DD-RSH-CAM gives a Gd_{Ta} center in ferroelectric TaLiO3 (remark: 4f levels left out) a transition level above valence band (+4/+3) of 1.30 eV, a transition level below conduction band (+4/+3) of 5.24 eV, a transition level above valence band (+3/+2) of 1.94 eV, a transition level below conduction band (+3/+2) of 4.60 eV, a transition level above valence band (+2/-2) of 2.16 eV and a transition level below conduction band (+2/-2) of 4.38 eV. DD-PBE0 on HSE06 geometries predicts that Sc on Hf's site next to Ta on Hf's site in monoclinic HfO2 in P21/c (charge +1, spin 1/2, about C1 symmetry, nucleus: O with 2 Hf at 2.14 to 2.24 Å and 1 Sc at 2.19 Å, with the most spin) has an isotropic ¹⁷O hyperfine coupling a of -41.8 MHz, an axial ¹⁷O hyperfine coupling b (A∥ = a + 2b) of -120 MHz, a quadrupole coupling eQVzz/h of ¹⁷O of -14.1 MHz and a net spin on the atom (in its Voronoi cell) of 0.807 electrons.